First-principles data

rhombohedral Sc8CTe4Se3 in R-3m by r2SCAN → electrons per atom (filled shells, Te 5p) 4.7, band centre from the Fermi level (filled shells, Te 5p) -3.86 eV, electrons per atom (filled shells, Se 4p) 4.7, band centre from the Fermi level (filled shells, Se 4p) -5.20 eV
tetragonal Y5Pd2Sb in I4/mcm by r2SCAN → elastic constant (C11) 96.9 GPa, elastic constant (C12) 56.0 GPa, elastic constant (C13) 62.4 GPa, elastic constant (C33) 79.5 GPa, elastic constant (C44) 38.3 GPa, elastic constant (C66) 24.1 GPa
rhombohedral BaNiPdGa in R3m by r2SCAN → formation energy -0.49 eV/atom
triclinic Na3VSi4O11·H2O in P-1 by HSE06 → sizes of the largest moments within atomic spheres (V) 1.55 μB